Simulation summary

| Crystal | Case | Theory | Remark | Stiffness coefficient C44 [GPa] | Stiffness coefficient C55 [GPa] | Stiffness coefficient C66 [GPa] |
|---|---|---|---|---|---|---|
| polar orthorhombic (Pca21) HfO2 with Tb on 6.25% of the cation sites and compensating vacancies on 1.56% of the O sites | stress-free, one quasi-random Hf30Tb2O63 cell, single domain, axis 1 the long one and 3 along the polarization as counted from fluorite | r2SCAN meta-GGA | not checked against measurements | 90 | 80 | 120 |
| polar o-Hf₀.₇₅Zr₀.₂₅O₂ with 12.5% of the cations replaced by Ga and 3.12% of the O sites left vacant as compensation | stress-free, one quasi-random Hf21Zr7Ga4O62 cell, single domain, axis 1 the long one and 3 along the polarization as counted from fluorite | DFT-LDA | not checked against measurements | 71 | 62 | 87 |
| Mg/W co-substituted Pca2₁ ZrO₂ (Mg on 6.25% of cation sites, W on 6.25% of cation sites) | stress-free, one quasi-random Zr28Mg2W2O64 cell, single domain, axis 1 the long one and 3 along the polarization as counted from fluorite | DFT-LDA | not checked against measurements | 81 | 84 | 117 |
| polar orthorhombic (Pca21) ZrO2 with N on 1.56% of the anion sites and H on 1.56% of the anion sites | stress-free, Zr32O62NH cell, single domain, axis 1 the long one and 3 along the polarization as counted from fluorite | r2SCAN+rVV10 | not checked against measurements | 85 | 89 | 123 |
| polar o-HfO₂ with 6.25% of the cations replaced by Ba and 3.12% of the O sites left vacant as compensation | (001) film at -2% biaxial strain, one quasi-random Hf30Ba2O62 cell, single domain, axis 1 the long one and 3 along the polarization as counted from fluorite | r2SCAN meta-GGA | not checked against measurements | 95 | 90 | 125 |
| polar orthorhombic (Pca21) HfO2 with Y on 6.25% of the cation sites and H on 3.12% of the anion sites | stress-free, one quasi-random Hf30Y2O62H2 cell, single domain, axis 1 the long one and 3 along the polarization as counted from fluorite | r2SCAN meta-GGA | not checked against measurements | 93 | 86 | 126 |
| polar orthorhombic (Pca21) Hf0.5Zr0.5O2 with Al on 3.12% of the cation sites and P on 3.12% of the cation sites | stress-free, one quasi-random Hf15Zr15AlPO64 cell, single domain, axis 1 the long one and 3 along the polarization as counted from fluorite | DFT (PBEsol) | not checked against measurements | 72 | 61 | 95 |
| Pca21 HfO₂ with Se replacing 1.56% of the anions | stress-free, Hf32O63Se cell, single domain, axis 1 the long one and 3 along the polarization as counted from fluorite | HSE06 hybrid DFT | not checked against measurements | 93 | 88 | 129 |
| Mg/Mo co-substituted Pca2₁ ZrO₂ (Mg on 6.25% of cation sites, Mo on 6.25% of cation sites) | stress-free, one quasi-random Zr28Mg2Mo2O64 cell, single domain, axis 1 the long one and 3 along the polarization as counted from fluorite | HSE06 hybrid DFT | not checked against measurements | 76 | 52 | 90 |